DFT results

CsBe4Sb3 [P4/mmm] by revTPSS → average DOS within approximately ±0.2 eV of the Fermi level 0.048 states/eV per atom
Ta4Nb3 [P6/mmm] by TPSS → average DOS within approximately ±0.2 eV of the Fermi level 0.982 states/eV per atom
tetragonal Ta-Co-Cu-Al compound TaCoCu2Al4 [No. 123] by DFT (PBEsol) → average DOS within approximately ±0.2 eV of the Fermi level 0.584 states/eV per atom, spin polarization near E_F -10.89 %
tetragonal titanium niobium vanadium nitride (TiNbV2N4) [No. 123] by HLE17 (remark: doubtful: a missing or small moment may come from starting with too little spin, or none) → average DOS within approximately ±0.2 eV of the Fermi level 0.844 states/eV per atom
Cu2Al [I4/mmm], on the lattice of Ni2Al by HSE06 hybrid DFT → average DOS within approximately ±0.2 eV of the Fermi level 0.179 states/eV per atom, average electron speed at the Fermi level 14.26 10⁵ m/s, Hill shear modulus 65.33 GPa, VRH Young's modulus 177.3 GPa, c11 293.7 GPa, c12 166.1 GPa
WNi3 [P63/mmc], +1.2% biaxial strain in the (11-20) plane by DFT (PBEsol) → average DOS within approximately ±0.2 eV of the Fermi level 0.940 states/eV per atom, energy difference ΔE with respect to the unstrained lattice 4.348 meV atom⁻¹, ⟨σ_∥⟩ (tension positive) 5.319 GPa
trigonal Nb-Ta-Mo compound Nb2Ta3Mo4 [No. 164] by TM → average DOS within approximately ±0.2 eV of the Fermi level 0.779 states/eV per atom
CrRu3 [Pm-3m], +2.4% uniaxial strain along [001] by HSE06 hybrid DFT → average DOS within approximately ±0.2 eV of the Fermi level 0.684 states/eV per atom